Simulation summary

Au1 I1 Te1 (P2<sub>1</sub>/c), (001)-oriented surface, thickness t = 7.1 Å by r2SCAN -> average nearest-neighbor distance 2.631 Å, z<sub>max</sub> − z<sub>min</sub> of the slab's atomic positions 7.319 Å, closest atom–atom distance 2.569 Å
C1 Ge2 Si5 (I-4), (100)-oriented surface, thickness t = 5.3 Å by PBE -> average nearest-neighbor distance 2.115 Å, z<sub>max</sub> − z<sub>min</sub> of the slab's atomic positions 4.989 Å, closest atom–atom distance 1.884 Å
Ta2CuAl (Pmmm), (110) surface, 6.9 Å film by PBEsol -> average nearest-neighbor distance 2.734 Å, z<sub>max</sub> − z<sub>min</sub> of the slab's atomic positions 4.939 Å, closest atom–atom distance 2.708 Å
Ni1 Pd3 (C2/c), (001)-oriented surface, thickness t = 4.4 Å by PBEsol -> average nearest-neighbor distance 2.552 Å, z<sub>max</sub> − z<sub>min</sub> of the slab's atomic positions 2.272 Å, closest atom–atom distance 2.403 Å